First-principles data

[optB86b-vdW on r2SCAN geometries] intermetallic RuAl [Pm-3m], Rh impurity, chemical potentials bounded by the elemental phases or spontaneous vacancy formation, competing compounds not considered (remark: the same calculation in r2SCAN missed its lab check): equilibrium E_a for Ru-vacancy-assisted diffusion from the ground-state site, Ru-rich = 3.83 eV, equilibrium E_a for Ru-vacancy-assisted diffusion from the ground-state site, Al-rich = 2.57 eV